DFT results

Sr$_{2}$PdIrO$_{6}$ in C2/m, No. 12 by r²SCAN -> abs(C$_{Q}$) for Ir 389 MHz, highest NQR transition frequency for Ir 196 MHz
PdAu$_{2}$Sn$_{4}$ in R$\bar{3}$m, No. 166 by r²SCAN -> abs(C$_{Q}$) for Au 102 MHz, highest NQR transition frequency for Au 51.1 MHz
Pd4Ag3Au in I4/mmm by r²SCAN -> abs(C$_{Q}$) for Au 65.4 MHz, highest NQR transition frequency for Au 32.7 MHz
BaAu4Ge3 in P4/mmm by r²SCAN -> abs(C$_{Q}$) for Au 124 MHz, highest NQR transition frequency for Au 62.5 MHz
Ti2Mn2Ir2GaGe in P-4m2 by r²SCAN -> abs(C$_{Q}$) for Ir 126 MHz, highest NQR transition frequency for Ir 66.7 MHz
Zn$_{2}$AuInS$_{4}$ in I$\bar{4}$2m, No. 121 by r²SCAN -> abs(C$_{Q}$) for Au 35.3 MHz, highest NQR transition frequency for Au 17.6 MHz
BaIrAuGa$_{2}$ in P4/mmm, No. 123 by r²SCAN -> abs(C$_{Q}$) for Ir 42.9 MHz, highest NQR transition frequency for Ir 21.4 MHz, V$_{zz}$(Au) -61.5 ×10²¹ V/m², EFG asymmetry parameter η at the Au site 0.00, abs(C$_{Q}$) for Au 813 MHz, highest NQR transition frequency for Au 406 MHz
Sr$_{2}$Au$_{6}$Zn$_{3}$ in R$\bar{3}$c, No. 167 by r²SCAN -> abs(C$_{Q}$) for Au 255 MHz, highest NQR transition frequency for Au 138 MHz